At the LAK on r2SCAN geometries level, a Zn atom (bonded to 5 O; 2.62 Å from the defect) at interstitial H (charge -1; as H on metal; nearest metals Zn at 1.6 Å, Zn at 2.0 Å, Zn at 2.6 Å, Ga at 3.1 Å and Ga at 3.2 Å) in reduced-density amorphous InGaZnO4 (ρ = 5.53 g cm⁻³) (remark: such values missed their lab check; a learned potential made the glass; usually not the lowest form at this charge) shows a quadrupole coupling C_Q of ⁶⁷Zn of -25.8 MHz.